Simulation summary

Cu$_4$Ge$_2$Se$_3$S$_3$ [#6] by SCAN (remark: doubtful: it includes the strain energy of another functional's geometry) => energy relative to the Pmm2 order with 56% unlike pairs 122.9 meV/atom